First-principles data

revPBE gives GaBSb2 [P3m1] a formation enthalpy of 0.28 eV per atom.
PBE gives RuCoPdNi [Pmmm] a ρ_calc of 10.40 g cm⁻³, an average nearest-neighbor distance ⟨dNN⟩ of 2.586 Å, a unit-cell edge length a of 3.539 Å, a unit-cell edge length b of 3.770 Å, a length of lattice vector c of 3.889 Å and a Ru-site bond length averaged over the 12 nearest neighbours of 2.641 Å.